formula  case  method  remark  result
the gas-phase dissociative ionization e⁻ + TiCp2Cl2 → TiCp2Cl⁺ + Cl + 2 e⁻  -  PBE0-D3(BJ)//ωB97X-D3(BJ)  not checked against measurements  thermochemical threshold energy at 0 K 9.84 eV
Al in place of Hf at the head-to-tail 90° domain wall on (011) in polar orthorhombic (Pca21) Hf0.5Zr0.5O2  a twin that exchanges b and c, by the operation (a,c,b), cations ordered in planes that alternate along a, charge -1, defect at (0, 0, 0) of the non-polar parent's cell, one defect per 75 Å² of wall, wall moving with oxygen staying in its cation tetrahedron  HSE06 on r2SCAN+rVV10 geometries  not checked against measurements  barrier for the same area of wall without the defect 0.041 eV
a-Si3N4 with 4.3 NH2/nm² and 4.3 NH/nm²  reaction [C2F3O2]* + Ru(tmm)(CO)3 → [C2F3O2]Ru(tmm)(CO)2* + CO (Ru(tmm)(CO)3 = tricarbonyl(trimethylenemethane)ruthenium) at a full inhibitor layer of CF3COOH (bound by CF3COOH + NH2* → C2O2F3* + NH3; 3.4 per nm²), 1.16 nm² cell  r2SCAN+rVV10  an unconfirmed saddle; one patch of a glass that a learned potential made; the slab has a lower form  Bader charge of the reacting O atom at the transition state -1.19 e; Bader charge of the reacting Ru atom at the transition state 0.86 e; Bader charge of the reacting C atom at the transition state 1.17 e
PF2* → PF* + F* step on the Si-terminated IrSi(011) slab (axes b < a < c)  -  r2SCAN+rVV10//rev-vdW-DF2  the same calculation in rev-vdW-DF2 missed its lab check  activation barrier from the adsorbed reactant 0.51 eV
HfCl4 adsorbed on α-quartz SiO2(10-10) with 7.6 vicinal silanols per nm²  coverage 0.76 per nm², intact  r2SCAN+rVV10  -  net Bader charge on the adsorbate 0.00 e; vacuum level shift on adsorption 0.58 eV
gas-phase dissociation InMe2(CH2SiMe3) → InMe2 + CH2SiMe3  -  PBE0-D3(BJ)//ωB97X-D3(BJ)  not checked against measurements  bond dissociation energy at 0 K 2.66 eV
bare ruthenium(0001)  reaction SiMe3(NHSiMe3) → hmds* + H* (by N-H scission; SiMe3(NHSiMe3) = hexamethyldisilazane), 1.01 nm² cell  r2SCAN+rVV10  -  Bader charge of the reacting N atom at the transition state -2.01 e; Bader charge of the reacting H atom at the transition state 0.07 e
the reaction Al(CH3)2ClF* → Al(CH3)2F* + Cl* on Al-terminated γ-TiAl(110)  -  r2SCAN+rVV10//rev-vdW-DF2  this method puts whole depositions too far uphill; the slab's lower magnetic state isn't used  reaction energy (each species adsorbed separately) 0.12 eV